First-principles data

[r²SCAN] amorphous gallium-zinc oxide (2:1 Ga:Zn), O atom (bonded to 3 Ga; 2.85 Å from the defect) at interstitial H (charge +1; as a hydroxyl; nearest metals Zn at 2.4 Å, Ga at 2.5 Å, Ga at 2.8 Å, Ga at 2.8 Å and Ga at 2.9 Å) (remark: not checked against measurements; a learned potential made the glass; includes a lasting rearrangement of the glass; without the cell's charged background, about 0.2 eV higher per unit of positive charge; with the core hole its sign may differ): initial-state O 1s core-level shift (CLS) from the mean O binding energy in the defect-free film = 0.46 eV, defect-induced initial-state shift in the O 1s binding energy of the same atom = 0.43 eV
[DD-RSH-CAM] ordered In0.125Al0.875N (No. 8), Pt at the In position (PtIn), chemically ordered alloy (remark: spin-orbit coupling matters here, and is left out; less sure for a partly filled d or f shell): trap level Et − Ev (+3/+2) = 0.37 eV, trap depth Ec − Et (+3/+2) = 4.84 eV, trap level Et − Ev (+2/+1) = 1.05 eV, trap depth Ec − Et (+2/+1) = 4.17 eV, trap level Et − Ev (+1/0) = 1.83 eV, trap depth Ec − Et (+1/0) = 3.39 eV
[G0W0@ωB97X-D3(BJ)//ωB97X-D3(BJ)] gaseous Pt(CO)2(PH3), name: dicarbonyl(phosphine)platinum (remark: not checked against measurements): EB of occupied level 13 (numbered from the HOMO, degenerate levels grouped) = 21.8 eV, EB of occupied level 14 (numbered from the HOMO, degenerate levels grouped) = 34.6 eV
[PBEsol] W (No. 229), random substitution of tungsten by chromium, 25.0 for every 100 atomic sites of the perfect crystal: d_min(Cr–Cr) = 2.51 Å, smallest separation between any chromium atom and its nearest tungsten neighbour = 2.54 Å, d_min(W–W) = 2.59 Å
[PBE0-D3(BJ)/SMD//B3LYP-D4 with no outer waters] the aqueous equilibrium [AsO2(H3SiO4)(OH)]⁻ + H4SiO4 ⇌ [AsO2(H3SiO4)2]⁻ + H2O, ligand, in any protonation state: silicate (remark: not checked against measurements, and ωB97M-V/SMD's mean absolute error on binding constants is 9.3 log units): base-10 logarithm of the equilibrium constant at 25 °C = -0.5
[PBEsol (partly with r2SCAN force constants) + T-matrix and Boltzmann transport] 3C-SiC (F-43m), Re on C's site, charge +1, 2 unpaired electrons, Re relaxed off the site, no free-carrier scattering, 1e20 defects/cm³, 300 K, relaxation-time approximation (remark: the same calculation in r2SCAN missed its lab check on dopants that give free carriers; the defect's scattering is probably a little low; leaves out scattering by the defect's spin or reorientation; from a small supercell, whose images affect the defect strongly): frequency at which the cumulative κL reaches 50% of its total = 2.9 THz, MFP below which phonons contribute 50% of the lattice thermal conductivity = 120 nm
[PBE0-D3(BJ)//ωB97X-D3(BJ)] gas-phase ion-pair formation e⁻ + Ga(NH2)(NHtBu)2 → Ga(NHtBu)2⁺ + NH2⁻ + e⁻ (remark: not checked against measurements): thermochemical threshold at 0 K = 8.88 eV
[ωB97M-V with measured sublimation enthalpies and rev-vdW-DF2's formation energy of the solid] reaction TiCl4(g) + 12 SiH2I2(g) → TiSi2(s) + 6 SiI4(g) + 4 SiH3Cl(g) + 6 H2(g), per TiCl4 consumed (remark: this method missed its lab check): enthalpy of reaction at 298 K = -1.02 eV
[HSE06-D3(BJ)//r2SCAN+rVV10] Si(100)-(2×1), with one H on each dimer atom, etch step (*Si)2(*SiH)SiF + HF(g) + H2O(g) → (*Si)(*SiH)SiF2 + *SiH + H2O(g) (HF breaking the Si-Si back bond, with H2O as the proton's relay; doped with As; As in place of a subsurface Si, two bonds from the site), 1.18 nm² cell (remark: not checked against measurements; a state is metallic, and so sensitive to the k-mesh; its electronic state is in doubt): coadsorption energy E_coads of both reactant molecules (negative = bound) = -0.84 eV, energy of reaction for the most favourable site examined, with reactants and products at infinite separation = -0.60 eV
[r²SCAN] InP (No. 216), In-site Fe in the core of the 90° In-core Shockley partial, Burgers vector 1/6⟨112⟩, line along ⟨110⟩, glide plane (111), core structure: glide set, with the double-period reconstruction, one defect per 16.7 Å of line (remark: not checked against measurements; includes the potential of a charged line, which depends on the cell): ε(+1/0) − E_VBM,bulk at the core = 0.89 eV
[HSE06 ΔSCF on r2SCAN geometries] wurtzite GaN, P–vacancy complex (PN–VGa), charge -3, atom: Ga with 3 N at 1.97 to 1.98 Å and 1 P at 2.23 Å, 2.2 Å from the defect (remark: such values missed their lab check, which had only other elements): change in gallium 2p binding energy from its perfect-crystal value = -1.49 eV
[r²SCAN] PtSi (Pnma), MnP-type structure, axes b < a < c, in shear on (010) along [001], other stresses relaxed (remark: not checked against measurements; in r2SCAN the structure is unstable, or nearly so, even before it's strained; earlier instabilities weren't tested): γ_eng at τ_peak = 17.5 %